Calculated properties

amorphous In-Zn oxide (In:Zn = 1:1), Zn atom (bonded to 5 O; 2.76 Å from the defect) at interstitial H (charge +1; as a hydroxyl; nearest metals Zn at 2.2 Å, Zn at 2.3 Å, In at 2.4 Å, Zn at 2.8 Å and In at 2.9 Å) by LAK on r2SCAN geometries (remark: such values missed their lab check; a learned potential made the glass) → ⁶⁷Zn NQCC (C_Q) -10.9 MHz